GGA-PBEsol gives TiCo2Ge (Fm-3m) (-1% biaxial strain in the (110) plane) a volume of 11.8 Å³ per atom.
r2SCAN meta-GGA predicts that ZnCd$_{2}$O$_{3}$ (Cc, no. 9) has a volume of 14.6 Å³ per atom.
SevenNet-0 (machine-learned potential) gives KYLuF$_{7}$ (Amm2, no. 38) a volume of 17.0 Å³ per atom.
r2SCAN meta-GGA predicts that In2ZrF6 (C2/m) (-1% uniaxial strain along [100]) (remark: doubtful: the cell may not be fully relaxed) has a volume of 19.3 Å³ per atom.